G0W0@ωB97X-D3(BJ)//ωB97X-D3(BJ) run on gaseous CoCp(CO)2, name: dicarbonyl(cyclopentadienyl)cobalt (remark: not checked against measurements) finished: binding energy of occupied level 7 counted down from the HOMO, degenerate levels counted once = 13.4 eV, binding energy of occupied level 8 counted down from the HOMO, degenerate levels counted once = 13.5 eV, binding energy of occupied level 9 counted down from the HOMO, degenerate levels counted once = 13.9 eV, binding energy of occupied level 10 counted down from the HOMO, degenerate levels counted once = 14.4 eV, binding energy of occupied level 11 counted down from the HOMO, degenerate levels counted once = 14.7 eV, binding energy of occupied level 12 counted down from the HOMO, degenerate levels counted once = 15.5 eV
G0W0@ωB97X-D3(BJ)//ωB97X-D3(BJ) run on gaseous W(CO)5(NH3), name: amminepentacarbonyltungsten (remark: not checked against measurements) finished: binding energy of occupied level 7 counted down from the HOMO, degenerate levels counted once = 15.1 eV, binding energy of occupied level 8 counted down from the HOMO, degenerate levels counted once = 15.3 eV, binding energy of occupied level 9 counted down from the HOMO, degenerate levels counted once = 15.6 eV, binding energy of occupied level 10 counted down from the HOMO, degenerate levels counted once = 16.1 eV, binding energy of occupied level 11 counted down from the HOMO, degenerate levels counted once = 17.7 eV, binding energy of occupied level 12 counted down from the HOMO, degenerate levels counted once = 18.4 eV
G0W0@ωB97X-D3(BJ)//ωB97X-D3(BJ) run on gaseous Ru(vtms)(CO)3, name: tricarbonyl(vinyltrimethylsilane)ruthenium (remark: not checked against measurements) finished: binding energy of occupied level 7 counted down from the HOMO, degenerate levels counted once = 11.1 eV, binding energy of occupied level 8 counted down from the HOMO, degenerate levels counted once = 11.7 eV, binding energy of occupied level 9 counted down from the HOMO, degenerate levels counted once = 13.7 eV, binding energy of occupied level 10 counted down from the HOMO, degenerate levels counted once = 13.9 eV, binding energy of occupied level 11 counted down from the HOMO, degenerate levels counted once = 14.4 eV, binding energy of occupied level 12 counted down from the HOMO, degenerate levels counted once = 14.6 eV
G0W0@ωB97X-D3(BJ)//ωB97X-D3(BJ) run on gaseous Ir(hfac)(C2H4), name: (ethylene)(hexafluoroacetylacetonato)iridium (remark: not checked against measurements) finished: binding energy of occupied level 7 counted down from the HOMO, degenerate levels counted once = 12.3 eV, binding energy of occupied level 8 counted down from the HOMO, degenerate levels counted once = 13.0 eV, binding energy of occupied level 9 counted down from the HOMO, degenerate levels counted once = 13.0 eV, binding energy of occupied level 10 counted down from the HOMO, degenerate levels counted once = 14.9 eV, binding energy of occupied level 11 counted down from the HOMO, degenerate levels counted once = 15.1 eV, binding energy of occupied level 12 counted down from the HOMO, degenerate levels counted once = 15.2 eV
G0W0@ωB97X-D3(BJ)//ωB97X-D3(BJ) run on gaseous EtC≡CEt, name: 3-hexyne finished: binding energy of occupied level 7 counted down from the HOMO, degenerate levels counted once = 16.5 eV
G0W0@ωB97X-D3(BJ)//ωB97X-D3(BJ) run on gaseous MoO2EtCl, name: chloro(ethyl)dioxomolybdenum (remark: not checked against measurements) finished: binding energy of occupied level 7 counted down from the HOMO, degenerate levels counted once = 13.6 eV, binding energy of occupied level 8 counted down from the HOMO, degenerate levels counted once = 14.2 eV, binding energy of occupied level 9 counted down from the HOMO, degenerate levels counted once = 14.4 eV, binding energy of occupied level 10 counted down from the HOMO, degenerate levels counted once = 14.6 eV, binding energy of occupied level 11 counted down from the HOMO, degenerate levels counted once = 15.0 eV, binding energy of occupied level 12 counted down from the HOMO, degenerate levels counted once = 15.4 eV
G0W0@ωB97X-D3(BJ)//ωB97X-D3(BJ) run on gaseous Ge(vinyl), name: vinylgermanium (remark: not checked against measurements) finished: binding energy of occupied level 7 counted down from the HOMO, degenerate levels counted once = 15.1 eV, binding energy of occupied level 8 counted down from the HOMO, degenerate levels counted once = 16.5 eV, binding energy of occupied level 9 counted down from the HOMO, degenerate levels counted once = 19.2 eV, binding energy of occupied level 10 counted down from the HOMO, degenerate levels counted once = 24.3 eV
G0W0@ωB97X-D3(BJ)//ωB97X-D3(BJ) run on gaseous TaCl5(NH3), name: amminepentachlorotantalum (remark: not checked against measurements) finished: binding energy of occupied level 7 counted down from the HOMO, degenerate levels counted once = 13.5 eV, binding energy of occupied level 8 counted down from the HOMO, degenerate levels counted once = 14.0 eV, binding energy of occupied level 9 counted down from the HOMO, degenerate levels counted once = 14.3 eV, binding energy of occupied level 10 counted down from the HOMO, degenerate levels counted once = 15.4 eV, binding energy of occupied level 11 counted down from the HOMO, degenerate levels counted once = 18.9 eV, binding energy of occupied level 12 counted down from the HOMO, degenerate levels counted once = 24.6 eV
G0W0@ωB97X-D3(BJ)//ωB97X-D3(BJ) run on gaseous MePO3H2, name: methylphosphonic acid finished: binding energy of occupied level 7 counted down from the HOMO, degenerate levels counted once = 15.6 eV, binding energy of occupied level 8 counted down from the HOMO, degenerate levels counted once = 16.0 eV, binding energy of occupied level 9 counted down from the HOMO, degenerate levels counted once = 16.6 eV, binding energy of occupied level 10 counted down from the HOMO, degenerate levels counted once = 18.8 eV
G0W0@ωB97X-D3(BJ)//ωB97X-D3(BJ) run on gaseous La(vinyl)Cl2, name: dichloro(vinyl)lanthanum (remark: not checked against measurements) finished: binding energy of occupied level 7 counted down from the HOMO, degenerate levels counted once = 19.3 eV, binding energy of occupied level 8 counted down from the HOMO, degenerate levels counted once = 22.8 eV, binding energy of occupied level 9 counted down from the HOMO, degenerate levels counted once = 23.3 eV, binding energy of occupied level 10 counted down from the HOMO, degenerate levels counted once = 24.2 eV, binding energy of occupied level 11 counted down from the HOMO, degenerate levels counted once = 26.8 eV, binding energy of occupied level 12 counted down from the HOMO, degenerate levels counted once = 27.0 eV
G0W0@ωB97X-D3(BJ)//ωB97X-D3(BJ) run on gaseous Ge(OMe), name: methoxogermanium (remark: not checked against measurements) finished: binding energy of occupied level 7 counted down from the HOMO, degenerate levels counted once = 15.6 eV, binding energy of occupied level 8 counted down from the HOMO, degenerate levels counted once = 17.2 eV, binding energy of occupied level 9 counted down from the HOMO, degenerate levels counted once = 22.4 eV, binding energy of occupied level 10 counted down from the HOMO, degenerate levels counted once = 30.7 eV
G0W0@ωB97X-D3(BJ)//ωB97X-D3(BJ) run on gaseous ClF2, name: chlorine difluoride (remark: not checked against measurements) finished: binding energy of occupied level 7 counted down from the HOMO, degenerate levels counted once = 16.2 eV, binding energy of occupied level 8 counted down from the HOMO, degenerate levels counted once = 16.5 eV, binding energy of occupied level 9 counted down from the HOMO, degenerate levels counted once = 17.2 eV, binding energy of occupied level 10 counted down from the HOMO, degenerate levels counted once = 17.9 eV, binding energy of occupied level 11 counted down from the HOMO, degenerate levels counted once = 19.2 eV, binding energy of occupied level 12 counted down from the HOMO, degenerate levels counted once = 19.7 eV
G0W0@ωB97X-D3(BJ)//ωB97X-D3(BJ) run on gaseous TiCp2Me, name: bis(cyclopentadienyl)(methyl)titanium (remark: not checked against measurements) finished: binding energy of occupied level 7 counted down from the HOMO, degenerate levels counted once = 12.5 eV, binding energy of occupied level 8 counted down from the HOMO, degenerate levels counted once = 13.0 eV, binding energy of occupied level 9 counted down from the HOMO, degenerate levels counted once = 13.1 eV, binding energy of occupied level 10 counted down from the HOMO, degenerate levels counted once = 13.7 eV, binding energy of occupied level 11 counted down from the HOMO, degenerate levels counted once = 13.8 eV, binding energy of occupied level 12 counted down from the HOMO, degenerate levels counted once = 17.5 eV
G0W0@ωB97X-D3(BJ)//ωB97X-D3(BJ) run on gaseous Ru(cod)(CO)2, name: dicarbonyl(1,5-cyclooctadiene)ruthenium (remark: not checked against measurements) finished: binding energy of occupied level 7 counted down from the HOMO, degenerate levels counted once = 11.4 eV, binding energy of occupied level 8 counted down from the HOMO, degenerate levels counted once = 11.8 eV, binding energy of occupied level 9 counted down from the HOMO, degenerate levels counted once = 12.3 eV, binding energy of occupied level 10 counted down from the HOMO, degenerate levels counted once = 12.9 eV, binding energy of occupied level 11 counted down from the HOMO, degenerate levels counted once = 14.0 eV, binding energy of occupied level 12 counted down from the HOMO, degenerate levels counted once = 14.5 eV
G0W0@ωB97X-D3(BJ)//ωB97X-D3(BJ) run on gaseous La(OH)2, name: dihydroxolanthanum (remark: not checked against measurements) finished: binding energy of occupied level 7 counted down from the HOMO, degenerate levels counted once = 25.4 eV, binding energy of occupied level 8 counted down from the HOMO, degenerate levels counted once = 25.6 eV, binding energy of occupied level 9 counted down from the HOMO, degenerate levels counted once = 29.6 eV
G0W0@ωB97X-D3(BJ)//ωB97X-D3(BJ) run on gaseous CrO2(OH)2, name: dihydroxodioxochromium (remark: not checked against measurements) finished: binding energy of occupied level 7 counted down from the HOMO, degenerate levels counted once = 15.5 eV, binding energy of occupied level 8 counted down from the HOMO, degenerate levels counted once = 17.8 eV, binding energy of occupied level 9 counted down from the HOMO, degenerate levels counted once = 29.3 eV, binding energy of occupied level 10 counted down from the HOMO, degenerate levels counted once = 31.4 eV